Calculated properties

- atomic H adsorbed on bare cubic TaN(100), distorted, areal density of adsorbates: 0.65 nm⁻²: rev-vdW-DF2 (remark: distant slab atoms move, so it may depend on the cell's size; the thin slab distorts; the surface is metastable, as it has a lower form) shortest bond from adsorbate H to surface Ta 1.80 Å